Computed values

Q: What does PBEsol on HSE06 geometries give for the P_Si-F_O complex in zircon (ZrSiO₄) (charge +1, spin 1/2, about Cs symmetry, nucleus: O with 1 P at 1.54 Å and 2 Zr at 2.27 to 2.28 Å, 1.54 Å from the atom with the most spin) (remark: this charge is never the stable one)?
A: The Fermi contact hyperfine coupling a_iso of ¹⁷O is -56.5 MHz, the ¹⁷O dipolar hyperfine coupling T (A∥ = a_iso + 2T) is -14.0 MHz, the electric quadrupole interaction constant eQV_zz/h of O-17 is -4.85 MHz and the integrated spin magnetization in the atom's Voronoi volume is 0.083 electrons.

Task: estimate the PBEsol result for the band of the symmetric Al-C stretch of CH3 bonded to Al (one mode per cell) at the reacting site after the step Hf-O-H* + AlMe3 → Hf-O-AlMe2* + CH4 (earlier: HfCl4 binds at O-H and loses Cl as HCl, then H2O replaces the grafted group's Cl with OH, releasing HCl (three times)) on (101) surface of α-cristobalite SiO₂ with 4.9 Q³ silanols/nm² (1.6 nm² cell) (remark: not checked against measurements; the product may have lower forms).
Answer: IR intensity per cell with the field normal to the surface 4.6 km/mol

Task: estimate the r²SCAN+rVV10 result for polar o-ZrO₂ with 6.25% of the cations replaced by Lu and 1.56% of the O sites left vacant as compensation (clamped to the polar phase's (111) plane at +2% biaxial strain, in its own lowest orientation, one quasi-random Zr30Lu2O63 cell).
Answer: mean atomic charge of Lu from Bader analysis 2.21 e, mean atomic charge of Zr from Bader analysis 2.69 e and mean atomic charge of O from Bader analysis -1.35 e

Task: estimate the HSE06-D3(BJ)//r²SCAN+rVV10 with a ωB97M-V cluster correction result for the etch step (*Ge)2(*GeI)GeI + I(g) → (*Ge)2GeI2 + *GeI• (I• breaking the Ge-Ge dimer bond) on Ge(100)-(2×1), with one I on each dimer atom (1.28 nm² cell) (remark: r2SCAN+rVV10 missed its lab check on barriers; a barrierless path may exist; its electronic state is in doubt; semilocal DFT tends to lower or remove radicals' barriers; the product isn't quite the equation's).
Answer: reverse activation barrier relative to an intermediate 0.72 eV

Q: What does PBEsol on HSE06 geometries give for the Zr_Al-C_O complex in corundum (Al₂O₃) (charge 0, spin 1/2, about C1 symmetry, nucleus: Al with 6 O at 1.85 to 1.98 Å, 4.56 Å from the atom with the most spin) (remark: the isotropic part lacks core polarization)?
A: The ²⁷Al isotropic hyperfine coupling constant is 8.43 MHz and the b(²⁷Al) = (A∥ − A_iso)/2 is 0.92 MHz.

Task: estimate the r²SCAN+rVV10 on rev-vdW-DF2 geometries result for single Ca atom on suspended single-layer 1H-NbS₂ with one V_S in the top face (remark: this method missed its lab check; noisy, as this method makes the sheet falsely magnetic).
Answer: depth of the deepest binding site below the free-atom energy (positive if bound) 4.99 eV, saddle-point energy for passing through, measured from the free-atom limit -0.75 eV, most favourable site energy, adatom on the perfect sheet taken as zero 0.34 eV and ΔETS for passing through the sheet (ref. adatom on pristine sheet) 4.57 eV

Q: What does r2SCAN give for La at the Σ3 (112)[1-10] symmetric tilt grain boundary in bcc Mo (most stable site, one solute atom per 0.73 nm²)?
A: The shortest La–Mo interatomic distance involving the solute is 2.72 angstrom, the q_Bader of the La solute is 0.50 e and the atomic volume of the La solute (Voronoi) is 17.6 Å3.

Task: estimate the LDA on rescaled PBEsol geometries result for the densely packed, square-faceted A step on the (111) facet of Ni (No. 225) (unreconstructed, one layer high, from the vicinal (112) surface with terraces 5.7 Å wide) (remark: the same calculation in r2SCAN+rVV10 missed its lab check).
Answer: formation energy per step-edge period 473 meV and step energy per unit length 195.2 meV/Å

Task: estimate the optB88-vdW//rev-vdW-DF2 result for H2O adsorbed on Rh(111) precovered with 1.9 acac per nm² (1.57 nm² cell, acac: acetylacetonate) (remark: the same calculation in rev-vdW-DF2 missed its lab check on clean surfaces).
Answer: adsorption energy E_ads (negative = bound) -0.84 eV

Q: What does HSE06-D3(BJ)//r²SCAN+rVV10 give for the reaction Sn* + 4 F* + 2 CH3OH(g) → Sn vacancy + SnF2(OCH3)2(g) + 2 HF(g) at a top Sn atom (originally bonded to 5 O and 1 F) on fluorinated rutile SnO2(110), with 9.3 F per nm² (1.29 nm² cell) (remark: r2SCAN+rVV10 missed its lab check on which materials etch; sensitive to the slab's thickness)?
A: The energy change of the overall reaction per etched atom is 6.17 eV.

Task: estimate the r²SCAN ΔSCF on r²SCAN+rVV10 geometries result for an N atom (bonded to 2 C and Ta, and to Ta of the surface; N-C 1.47 Å, N-Ta 2.27 Å, N-surface Ta 2.33 Å) of intact adsorbed Ta(NMe2)5 on bare cubic TaN(100), distorted (coverage 0.65 per nm²) (remark: its lab check passed, but had no case like this; the thin slab distorts; the surface is metastable, as it has a lower form; partly dissociated, with a bond stretched by over 18%; the slab is probably too thin, so it may be 0.4 eV off).
Answer: N 1s core-level binding energy (CLBE, Fermi-level reference, aligned to one measured peak) 399.30 eV, N 1s BE shift from the substrate signal 0.87 eV, N 1s core-level shift excluding final-state screening, relative to the same line of the substrate -0.19 eV and final-state term of ΔEB(N 1s) relative to the substrate peak 1.06 eV

Q: What does CCSD(T)//ωB97X-D3(BJ) give for the gas-phase ion-pair formation e⁻ + Mo(NMe2)2 → Mo(NMe2)⁻ + NMe2⁺ (rearranged) + e⁻ (remark: not checked against measurements)?
A: The thermochemical threshold Eth(0 K) is 8.39 eV.

Q: What does DD-PBE0 on HSE06 geometries give for Cl on O's site next to Nb on Zr's site in monoclinic ZrO2 (P21/c) (charge +1, spin 1/2, on the O site with 3 Zr at a mean 2.09 Å, about C1 symmetry, nucleus: Zr with 7 O at 2.05 to 2.26 Å, 3.48 Å from the atom with the most spin) (remark: hardly checked against measurements for such a metal; the isotropic part lacks core polarization)?
A: The axial hyperfine parameter b of ⁹¹Zr (defined by A∥ = a + 2b) is -0.59 MHz.

Q: What does r2SCAN give for a Zn atom (bonded to 4 O; 3.94 Å from the defect) at an O vacancy holding one H (charge +1; as H on metal; the missing O was bonded to 1 Ga and 2 Zn; nearest metals Ga at 1.9 Å, Zn at 1.9 Å, Zn at 2.5 Å, Ga at 3.3 Å and Zn at 3.4 Å) in amorphous In-Ga-Zn oxide (In:Ga:Zn = 1:1:2) (remark: such values missed their lab check; a learned potential made the glass)?
A: The ⁶⁷Zn NMR quadrupolar coupling parameter C_Q is -26.5 MHz and the η (EFG) is 0.50.

Q: What does HSE06 give for In_Si point defect close to the interface of amorphous SiO₂ on amorphous InGaZnO₄ (5.8 Å into the amorphous SiO2 from interface 2, at a site bonded to 4 O) (remark: one site in one model; involves a charge at which the stack's own anions bond to each other; not converged with the cell's size; this method missed its lab check; includes rebonding)?
A: The mass-weighted displacement ΔQ between charge states +1 and -1 is 17.2 amu^½ Å.

Q: What does LAK on r²SCAN geometries give for Cu-substituted ZnSe (F-43m, Zn-site dopant fraction 6.25%, dopant concentration 1.4×10²¹ cm⁻³) (periodic array of neutral dopants, at the undoped r2SCAN lattice, no spin-orbit coupling) (remark: not checked against measurements; its carriers are neither clearly free nor bound; the valence band edge is ill-defined)?
A: The computed mean energy of the minority-spin Cu d level in the gap (above the valence band edge) is 0.070 eV, the computed bottom of the minority-spin Cu d level in the gap (above the valence band edge) is -0.12 eV, the computed top of the minority-spin Cu d level in the gap (above the valence band edge) is 0.340 eV, the filling of the minority-spin Cu d level in the gap is 75 % and the share on Cu of the minority-spin Cu d level in the gap is 52 %.